DFT results

Task: estimate the r²SCAN result for Ca2PdAl3 (R-3m).
Answer: density of states within about 0.4 eV of the Fermi level 0.443 states/eV per atom

Q: What does GGA-PBEsol give for the (010) facet of BiMnSe3 (P2_1/m) (film 5.5 angstroms in thickness)?
A: The mean distance to the nearest neighbour is 2.494 Å, the distance between the film's outermost nuclei is 3.942 Å and the shortest distance between two atoms is 2.309 Å.

Task: estimate the SevenNet-0 (machine-learned potential) result for Hf3Te2 (I4/mmm) (remark: doubtful: it includes the strain energy of another functional's geometry).
Answer: formation energy -0.62 eV per atom

Q: What does r2SCAN+rVV10 give for the (100) surface of W2Mo8Cr (C2/m) (15.3 Å film)?
A: The surface energy is 4.08 J/m².

Task: estimate the GGA-PBEsol result for the (010) facet of ScInZnSe3 (P2_1/m) (film 3.9 angstroms in thickness).
Answer: electron affinity 3.75 eV

Task: estimate the LDA result for cadmium on the cobalt site (site 1 of 2) in FeCo2NiSe6 (R3) (1/6 substitution).
Answer: density of states within about 0.4 eV of the Fermi level 0.768 states/eV per atom, spin polarisation near the Fermi level -10.29 %, net spin moment of the cell 3.553 μB and largest spin moment on one atom 1.069 μB

Task: estimate the LDA result for Na2Li2IrO4 (C2/m).
Answer: largest spin moment on one atom 0.578 μB

Q: What does SG4 give for a neutral nickel-site vacancy (next to 8 Al, 1 Ir and 5 Ni) in IrPt2Ni3Al6 (P4mm) (48-atom simulation cell) (remark: doubtful: a reported test of magnetic order or of stability may not show what is said of it)?
A: The density of states within about 0.4 eV of the Fermi level is 0.375 states/eV per atom.

Q: What does r²SCAN give for the (010) surface of Ti4CoAl3 (Cm) (4.5 Å film)?
A: The density of states within about 0.2 eV of the Fermi level is 0.535 states/eV per atom, the spin polarisation near the Fermi level is 23.86 % and the largest spin moment on one atom is 1.723 μB.

Q: What does WC give for a neutral Co-on-Sn antisite in La5CoSn (P4/mmm) (28-atom cell, from the pure elements) (remark: doubtful: it includes the strain energy of another functional's geometry)?
A: The formation energy is 3.84 eV.

Q: What does MACE-MPA-0+D3(BJ) (machine-learned potential) give for the (001) facet of orthorhombic CaTiO3 (film 10.7 angstroms in thickness)?
A: The surface energy is 1.33 J/m².

Task: estimate the r²SCAN result for the (100) facet of GdCuO3 (Pnma) (film 6.2 angstroms in thickness).
Answer: largest spin moment on one atom 6.918 μB